DFT results

Within rev-vdW-DF2, the surface reaction MoCl5(a) → MoCl4(a) + Cl(a) on the Si termination of tetragonal MoSi2(112) in the presence of 6.5 preadsorbed Cl atoms per nm² (1.24 nm² cell) (remark: the barrier may be far too high, as the path may not begin at the reactant's lowest pose; the saddle has no imaginary mode on a rigid slab; the surface itself rearranges; the layer rearranges into a higher form than its reference, and a lower one may exist; may include a further rebuilding of the surface; the saddle is mainly another motion than the bond's breaking; further bonds break past the saddle) is found to have a Mo-Cl bond length in the transition state (breaking bond) of 3.84 Å, a net charge on the adsorbate at the saddle point (Bader partitioning) of -2.02 e and a zero-point vibrational energy correction to the forward reaction barrier of 0.02 eV.